| crystal | space group | method | formation energy [eV/atom] |
|---|---|---|---|
| orthorhombic Sc₃SeS₂ | Immm | r2SCAN+rVV10 | -2.04 |
| monoclinic Zr₈O₂N₃ | C2/m | DFT (r2SCAN) | -1.80 |
| Hg(NO3)I | Pnma | r2SCAN+D4 | -0.37 |
| NaCd | Fd-3m | DFT (r2SCAN) | -0.10 |
| half-Heusler ScNiSb | - | DFT (r2SCAN) | -0.98 |
| hexagonal CaRh₆SiAs₃ | P6̄m2 | DFT (r2SCAN) | -0.82 |
| orthorhombic ZnSnF₄ | Pnna | r2SCAN+rVV10 | -2.51 |
| monoclinic Ba₂Mg₃Si₄ | C2/m | DFT (r2SCAN) | -0.35 |
| monoclinic Li₆Bi₂O₇ | P2₁/c | DFT (r2SCAN) | -1.69 |
| monoclinic Ca₂Cl₃F | C2/m | r2SCAN+rVV10 | -3.13 |
| KBiO2 | C2/c | DFT (r2SCAN) | -1.50 |
| ScMgMo | P4/nmm | DFT (LDA) | -0.06 |